First-principles data

Within r2SCAN meta-GGA, Si on Hf's site next to interstitial O in monoclinic HfO2 (P21/c) (in its lowest form at each charge) (remark: not checked against measurements) is found to have an E(0/+) - E_VBM of 0.51 eV, a pressure coefficient of the (+1/0) transition level relative to the valence band maximum of 41 meV/GPa and a pressure dependence of the (+1/0) level depth below EC, d(EC − ET)/dP of -35 meV/GPa.